First-principles data

Calculations on an atomically thin sheet of tetragonal silicon diselenide [P-4m2] (N = 3 layers) with SCAN+rVV10 yield an IP of 5.1 eV.
Calculations on the (11-20) surface of Ga2Al3PAs4 [R3m] (8.0 Å film) with r²SCAN yield an IP of 5.5 eV.
With PBEsol, we obtain for a trigonal ordered In0.25Ga0.5Al0.25P(11-20) slab [P3m1] (thickness t = 3.9 Å) an IP of 5.8 eV.
With HSEsol, we obtain for a tetragonal K2MgH4(001) slab [I4/mmm] (thickness t = 6.7 Å) an IP of 4.1 eV.
With r²SCAN, we obtain for an orthorhombic strontium zirconium selenide(010) slab [Pnma] (thickness t = 3.9 Å) an IP of 6.4 eV.
With r2SCAN+D3(BJ), we obtain for the (010) surface of CdSiPAs [Cc] (8.1 Å film) an IP of 5.3 eV.
Calculations on an anatase hafnium oxide(110) slab [I41/amd] (thickness t = 7.0 Å) with r²SCAN yield an IP of 6.2 eV.
Calculations on a tetragonal LaTiAlGe2(100) slab [I-4m2] (thickness t = 4.1 Å) with r2SCAN+SOC yield an IP of 4.5 eV.
With r²SCAN, we obtain for a sheet of CoSb2F12 [P-1] (1 layer) an IP of 8.4 eV.
Calculations on a monoclinic Ba2HgPSb(010) slab [P21/m] (thickness t = 11.7 Å) with HISS+SOC yield an IP of 4.0 eV.
Calculations on an atomically thin sheet of monoclinic gallium telluride (1 layer thick) with PBE0@PBE yield an IP of 5.7 eV. Measurements on GaTe (C2/m) find an ionisation energy of 4.95 eV.
With HSEsol, we obtain for a monoclinic IrSiTe(100) slab [P21/c] (thickness t = 11.5 Å) an IP of 5.5 eV.
With HISS, we obtain for a TlSe-type In0.5Ga0.5Te(100) slab (thickness t = 4.1 Å) an IP of 5.6 eV.
Calculations on a monoclinic Ta2Se3(110) slab [P21/m] (thickness t = 5.9 Å) with r²SCAN yield an IP of 4.5 eV.
Calculations on a trigonal YCuSe2(11-20) slab [P3m1] (thickness t = 8.1 Å) with HSE06 yield an IP of 5.4 eV.
Calculations on a tetragonal ordered Mg0.5Cd0.25Zn0.25O(100) slab [I-42m] (thickness t = 4.7 Å) with HSE06 yield an IP of 6.7 eV.
Calculations on the (100) surface of In4AlP3Sb2 [I-4m2] (4.3 Å film) with r²SCAN yield an IP of 4.9 eV.
Calculations on an atomically thin sheet of monoclinic ordered WS1.5Te0.5 [C2/m] (N = 4 layers) with BEEF-vdW yield an IP of 4.5 eV.
With PBEsol, we obtain for a rhombohedral CsScS2(11-20) slab [R3m] (thickness t = 17.2 Å) an IP of 3.9 eV.
Calculations on a monoclinic K2CdSbH(010) slab [P21/m] (thickness t = 9.6 Å) with r²SCAN yield an IP of 3.5 eV.
With LDA, we obtain for a neutral Sn-on-Ti antisite (next to 4 S and 2 Se) in a sheet of TiSnS3Se (36-atom cell) (remark: doubtful) an IP of 6.2 eV.
With SCAN+rVV10, we obtain for a monoclinic ScSbO4(001) slab [P21/c] (thickness t = 10.5 Å) an IP of 7.1 eV.
With rMS-RPBEl, we obtain for a (11-20) film of SrGeF (about 8 Å thick (on the ordered crystal's own axes)) an IP of 3.1 eV.
With HISS, we obtain for a rhombohedral ordered AlP0.2Sb0.8(11-20) slab [R3m] (thickness t = 6.4 Å) an IP of 5.7 eV.